Calculated properties

Formula	Space group	System	Functional	Result
Cs2WO4	Pnma	-	DFT-HSE06	computed direct gap Eg^dir 6.40 eV
La9Ni5O19 (lanthanum nickel oxide)	Fmm2	-	DFT-r2SCAN	D_calc 6.56 g cm⁻³; formation energy with respect to competing phases 56 meV per atom; energy of cohesion 6.25 eV/atom
ScRh3B	Pm-3m	(210) surface	r²SCAN+rVV10	surface formation energy 2.7 J/m²
Ag1 B1 Hg2 Se4	I-4	-	r²SCAN+rVV10	average volume per atom 24 Å³/atom
Sc2Pd3Ga	P-3m1	(0001) surface	DFT-r2SCAN	surface formation energy 1.4 J/m²
WC-type ruthenium monoboride	-	dilute Nb solute	DFT-r2SCAN	Nb solution enthalpy 0.87 eV; Nb solution enthalpy at saturation 2.30 eV; Nb-induced volume change per dopant atom 5.2 Å3
Y13Cd2	P-1	-	r²SCAN+rVV10	bulk modulus K 44 GPa
Pt2HfSi (platinum hafnium silicide)	Pnma	neutral Hf vacancy (V_Hf), Hf-rich chemical potentials	DFT-r2SCAN	energy of formation 3.3 eV